First-principles data

low-density amorphous InGaZnO4 (5.24 g/cm³) with one O atom replaced by F, at an O site with original Zn–O bonds of 1.99 and 2.00 Å and In–O bonds of 2.05 and 2.16 Å | r²SCAN (remark: a learned potential made the glass; not checked against measurements; one site in one model; in a larger cell the conduction band may take its electrons; the ion has left its site, so it's more like an interstitial near a neutral vacancy) | charge-state transition level (+/-) under the CBM -0.43 eV
amorphous Ga2O3 with one O atom replaced by Cl, O site, d(Ga–O) = 1.81, 1.87, 1.92 Å in the defect-free cell | DD-PBE0 (remark: a learned potential made the glass; not checked against measurements; one site in one model) | charge-state transition level (+/-) under the CBM 0.55 eV
F on O's site in amorphous In-Ga-Zn oxide (In:Ga:Zn = 3:1:1), at an O site originally bonded to In at 2.03 Å, In at 2.06 Å, In at 2.09 Å | HSE06 (relaxed in HSE06) (remark: a learned potential made the glass; not checked against measurements; one site in one model; includes a lasting rearrangement of the glass) | charge-state transition level (+/-) under the CBM -1.23 eV
N_O in amorphous In-Ga-Zn-O (In:Ga:Zn = 1:1:2), O site, pre-defect nearest-neighbor distances 1.93 Å (Zn), 2.01 Å (Zn), 2.08 Å (In), 2.11 Å (Zn) | HSE (remark: a learned potential made the glass; not checked against measurements, and a related check on crystals missed; a single hole may be bound too weakly; one site in one model) | donor ionization energy (+/0) 0.75 eV | charge-state transition level (0/-) under the CBM 0.61 eV | charge-state transition level (+/0) referenced to the VBM 1.76 eV | acceptor ionization energy (0/-) 1.90 eV
hydrogen interstitial (H_i) in a-In-Ga-Zn-O with In:Ga:Zn = 2:2:1, sample #5, 168 atoms | HSE06 (relaxed in HSE06) (remark: a learned potential made the glass; not checked against measurements; the RPA puts such levels lower in energy) | thermodynamic transition level (+1/-1) below E_C (most favorable site per charge state, only hydride configurations at q = -1) -0.83 eV | thermodynamic (+1/-1) level measured downwards from the conduction band minimum, with the site optimized separately for each charge state -0.67 eV
oxygen interstitial (O_i) in a-In-Ga-Zn-O with In:Ga:Zn = 10:1:1, site with a peroxide configuration at q = 0, one O bonded to two In (2.09, 2.24 Å), the other to Zn (2.06 Å) and In (2.14 Å) | DD-PBE0 (remark: a learned potential made the glass; not checked against measurements, and a related check on crystals missed; a single hole may be bound too weakly; one site in one model; a lower form of another sort isn't counted) | charge-state transition level (0/-) under the CBM 0.55 eV | charge-state transition level (-/2-) under the CBM 1.57 eV | acceptor ionization energy (0/-) 2.30 eV | charge-state transition level (-/2-) referenced to the VBM 1.28 eV
F_O in amorphous In-Ga-Zn-O (In:Ga:Zn = 1:4:1), O site, d(Ga–O) = 1.88, 1.89, 2.00 Å in the defect-free cell | DD-PBE0 (remark: a learned potential made the glass; not checked against measurements; one site in one model; may include the glass's own relaxation; the ion has left its site, so it's more like an interstitial near a neutral vacancy; includes a lasting rearrangement of the glass) | charge-state transition level (+/-) under the CBM 0.04 eV
amorphous In-Ga-O (In:Ga = 1:2) containing one interstitial O2 molecule, next to a void, where at charge 0 it settles as molecular O2 in the triplet state, both O atoms lacking bonds to metal cations | r²SCAN (remark: a learned potential made the glass; not checked against measurements, and a related check on crystals missed; one site in one model; includes a lasting rearrangement of the glass) | charge-state transition level (0/2-) under the CBM 0.85 eV | charge-state transition level (-/2-) under the CBM 0.72 eV